First-principles data

Task: estimate the r2SCAN result for La3Cr2C6 in P63/m.
Answer: formation energy -0.28 eV per atom

Q: What does r2SCAN+rVV10 give for C17H20F2N4O3S in P1?
A: The formation energy is -0.22 eV per atom.

Q: What does r2SCAN+U give for monoclinic K2Cu2NiF6 in C2/m, monoclinic?
A: The formation energy is -2.10 eV per atom.

Task: estimate the r2SCAN+U+rVV10 result for triclinic KMgCo2Cl8 in P-1, triclinic.
Answer: formation energy -1.36 eV per atom

Q: What does r2SCAN give for rhombohedral Sc4Pt3Ge in R-3m, rhombohedral?
A: The formation energy is -1.15 eV per atom.

Q: What does r2SCAN give for hexagonal Sc4ZnC2Sb in P-6m2, hexagonal?
A: The formation energy is -0.65 eV per atom.

Task: estimate the r2SCAN result for cubic IrCuZnGa in F-43m, cubic.
Answer: formation energy -0.24 eV per atom

Task: estimate the r2SCAN result for tetragonal Cr2Ni9Zn in P4/mmm, tetragonal.
Answer: formation energy -0.03 eV per atom

Q: What does r2SCAN+rVV10 give for tetragonal SnGeSe4 in P-42c, tetragonal?
A: The formation energy is -0.33 eV per atom.

Task: estimate the r2SCAN result for cubic Ni3CrS4 in P-43m, cubic.
Answer: formation energy -0.58 eV per atom

Q: What does r2SCAN give for tetragonal Ba2Au4In3Sn in P-4m2, tetragonal?
A: The formation energy is -0.64 eV per atom.

Task: estimate the r2SCAN result for rhombohedral K2BaBe2H8 in R-3m, rhombohedral.
Answer: formation energy -0.43 eV per atom

Q: What does r2SCAN give for orthorhombic Ca4Cu3Ag in Pmm2, orthorhombic?
A: The formation energy is -0.15 eV per atom.

Task: estimate the r2SCAN+U result for monoclinic BaMgCoF7 in P21/c, monoclinic.
Answer: formation energy -3.31 eV per atom

Q: What does r2SCAN give for La12Co6Si in Im-3?
A: The formation energy is -0.05 eV per atom.

Q: What does r2SCAN give for Tl5AtF8 in I-4?
A: The formation energy is -1.83 eV per atom.